Computed values

We ran scalar-relativistic r2SCAN on a single gas-phase pair of neutral Cr and Br atoms (spin-polarized (unrestricted), lowest state found) and found that its excess of α over β electrons at an interatomic distance of 0.6 Å is 1, its excess of α over β electrons at an interatomic distance of 0.7 Å is 3, its excess of α over β electrons at an interatomic distance of 0.8 Å is 3, its excess of α over β electrons at an interatomic distance of 0.9 Å is 3, its excess of α over β electrons at an interatomic distance of 1 Å is 3 and its excess of α over β electrons at an interatomic distance of 1.1 Å is 5.
When an isolated pair of neutral W and Os atoms (lowest electronic state found, spin-unrestricted) is calculated with scalar-relativistic LDA (remark: unlike r2SCAN's), the excess of α over β electrons at an interatomic distance of 0.45 Å is 0.00, the excess of α over β electrons at an interatomic distance of 1.3 Å is 0.00, the excess of α over β electrons at an interatomic distance of 1.4 Å is 0.00, the excess of α over β electrons at an interatomic distance of 1.5 Å is 0.00, the excess of α over β electrons at an interatomic distance of 1.8 Å is 0.00 and the excess of α over β electrons at an interatomic distance of 2 Å is 0.00.